- tetragonal ordered La7In0.5Al0.5 (space group P4/mmm), neutral native In interstitial, 32-atom supercell: r2SCAN maximum host-atom displacement 2.917 angstrom
- Mg2AuAg (space group P4/mmm), neutral N interstitial, 32-atom cell: r2SCAN maximum host-atom displacement 0.513 angstrom
- monoclinic Ga3NAsSb (space group Cm), neutral Ga vacancy (site 1 of 3), 36-atom supercell: r2SCAN maximum host-atom displacement 0.442 angstrom
- Nb15In (space group Pm-3m), neutral N interstitial, 32-atom cell: r2SCAN maximum host-atom displacement 0.412 angstrom